Simulation summary

Task: estimate the r²SCAN result for a Li substitutional on Pd (next to 2 Mn, 2 Ni and 8 Pd) in MnPd6Ni in P4/mmm (site fraction 1/24) (remark: doubtful: the cells may be in different spin or electronic states, so their differences needn't come from the stated change).
Answer: substitution energy -0.8 eV